PBEsol+D3 gives antiperovskite K3AuO (-0.5% (001) biaxial strain) (remark: doubtful) a hole eff. mass (directional harmonic avg.) of 1.797 m_e.

PBE+D4 predicts that AlBN2 (space group No. 156) has a hole eff. mass (directional harmonic avg.) of 0.824 m_e.

MS2 predicts that cubic BaF2 (space group No. 225) (+1.5% axial strain in the [110] direction) (remark: doubtful) has a hole eff. mass (directional harmonic avg.) of 4.071 m_e.

DFT-PBE predicts that Y2AsPO8 (space group No. 119) has a hole eff. mass (directional harmonic avg.) of 3.727 m_e and a ΔH_mix relative to YPO4 (I41/amd) and YAsO4 (I41/amd) of 5.563 meV/atom.

DFT-r2SCAN gives Ga2AlAs3 (space group I-4m2) (+2.25% uniaxial strain along [100], other dimensions held) a hole eff. mass (directional harmonic avg.) of 0.158 m_e, a strain energy Es of 5.092 meV/atom and a uniaxial stress (tension positive) of 3.087 GPa.

WC gives hexagonal La2O3 (space group P-3m1) (-3.6% uniaxial strain along [0001]) a hole eff. mass (directional harmonic avg.) of 1.633 m_e.

DFT-PBE predicts that rock salt NaCl (space group No. 225) has a hole eff. mass (directional harmonic avg.) of 1.370 m_e.

mBJ gives BGaP2 (space group No. 115) a hole eff. mass (directional harmonic avg.) of 0.306 m_e.

DFT-PBEsol gives ordered Ga0.5In0.5N (space group No. 166) (remark: doubtful) a hole eff. mass (directional harmonic avg.) of 0.598 m_e.

DFT-PBE predicts that CuAu-ordered Ga0.5Al0.5As has a hole eff. mass (directional harmonic avg.) of 0.160 m_e.

RPBE predicts that ZnGeN2 (space group R-3m) has a hole eff. mass (directional harmonic avg.) of 0.650 m_e.

DFT-PBEsol predicts that half-Heusler HfPtGe (+2.4% axial strain in the [001] direction) has a hole eff. mass (directional harmonic avg.) of 0.301 m_e, a polycrystalline shear modulus in the Voigt-Reuss-Hill approximation of 64.76 GPa, a Hill Young's modulus EH of 171.1 GPa, a strain energy Es of 3.976 meV/atom, a uniaxial stress (tension positive) of 2.948 GPa and a νH of 0.321.